Computed values

r2SCAN run on SrScF5 (space group C2/c) finished: crystal density = 4.41 g/cc, atomization energy per atom = 5.72 eV atom⁻¹
r2SCAN run on Mg2MnRuN4 (space group I-4) finished: crystal density = 4.38 g/cc, energy above the lowest-energy combination of other phases = 226 meV/atom, atomization energy per atom = 4.41 eV atom⁻¹, DOS at the Fermi level = 0.04 per eV per atom